A silver-on-aluminum substitution (AgAl) in wurtzite AlN (P63mc, #186) (charge -1, spin 1/2, about C3v symmetry, nucleus: N with 3 Al at 1.81 to 1.84 Å and 1 Ag at 2.18 Å, 3.49 Å from the atom with the most spin, mean of 3 alike) was studied in r2SCAN on HSE06 geometries (remark: in a test radical the isotropic part was over 25% off the all-electron value), where its isotropic part of the nitrogen-14 hyperfine tensor equals 4.39 MHz and its ¹⁴N anisotropic hyperfine constant b (A∥ = a + 2b) equals 3.70 MHz.